DFT-r2SCAN predicts that Cu₂GaBSeS₃ in No. 9 has a formation energy from the elements of -0.5 eV atom⁻¹.

DFT-HSE06 predicts that IrNi₃CuAl₅ in No. 99 (remark: doubtful: it includes the strain energy of another functional's geometry) has a formation energy from the elements of -0.7 eV atom⁻¹.

DFT-PBEsol gives Ta3GaN in Cmcm an electronic DOS in a window of about ±0.4 eV centered on the Fermi energy of 0.414 states/eV per atom, a polycrystalline shear modulus in the Voigt-Reuss-Hill approximation of 106.4 GPa, a polycrystalline Young's modulus (Hill) of 278.8 GPa, a ν (Hill average) of 0.310, a longitudinal sound velocity vl (polycrystalline) of 5.114 km s⁻¹ and a vt (polycrystal) of 2.683 km s⁻¹.

MS0 gives RuTlF₆ in No. 148 a max. atomic spin moment ms of 2.154 μB.

DFT (LDA) gives the Na₄AgI₅(112̄0) surface in No. 166 (8.9 Å thick film) an ionization energy of 5.3 eV.

DFT-r2SCAN predicts that the 4H-silver(101̄1) surface (6.6 Å thick film) has a work function φ of 4.4 eV. When Ag (Fm-3m) is measured, the work function is 4.7 eV (clean surface).

DFT (LDA) gives Zr₆C₃O₂ in No. 12 (remark: doubtful: it includes the strain energy of another functional's geometry) a formation energy from the elements of -1.8 eV atom⁻¹.

PET-OMat-S+D3(BJ) (machine-learned potential) predicts that the neutral H interstitial in U₂PdS₄ in No. 43 (28-atom simulation cell, with respect to the elemental phases) has a formation energy of 0.3 eV.

DFT-PBEsol gives Mg substituting for Ba (20-fold site) in orthorhombic barium orthosilicate (1 in every 8 substituted) a substitution energy E_sub of 2.2 eV.

PET-OMAD-S (machine-learned potential) gives a freestanding sheet of NbW₄S₁₀ in No. 8 (number of layers: 1) (remark: doubtful: it includes the strain energy of another functional's geometry) a formation energy from the elements of -1.0 eV atom⁻¹.

HSE12 gives MgAg5Zn in P4/mmm an electronic DOS in a window of about ±0.4 eV centered on the Fermi energy of 0.257 states/eV per atom.

DFT-r2SCAN gives the neutral Se vacancy in HfH₂Se₂ in No. 2 (periodic cell with 35 atoms) (remark: doubtful) a total spin moment ms of the cell of 0.332 μB and a max. atomic spin moment ms of 0.037 μB.